Calculated properties

Si(001)-(2×1) surface terminated with hydrogen except at the reaction site, band of the antisymmetric deformation of SiH3 bonded to Ge (2 modes per cell) at the reacting site after the step SiH3CH3(g) → SiH3* + CH3* (at neighbouring atoms of two dimers in one row (bare Ge and bare Ge)), 2.4 nm² supercell
functional: r2SCAN+rVV10
remark: not checked against measurements; this method's intensities are noisy on Si and Ge, and weak ones by twofold or more; the product may have lower forms
absolute IR intensity A per cell (E-field perpendicular to the surface): 5.0 km/mol

a-SiO2 (4.1 OH/nm²), band of the rock of CH2 bonded to C and N (mixed with the rock of CH3 bonded to C; the lower in wavenumber of 2 such; 3 modes per cell) at the reacting site after the step O-H* + Hf(NEtMe)4 → O-Hf(NEtMe)3* + HNEtMe, 1.5 nm² supercell
functional: r2SCAN+rVV10
remark: not checked against measurements; one small patch, and a learned potential made the glass; the product may have lower forms
absolute IR intensity A per cell (E-field perpendicular to the surface): 3.4 km/mol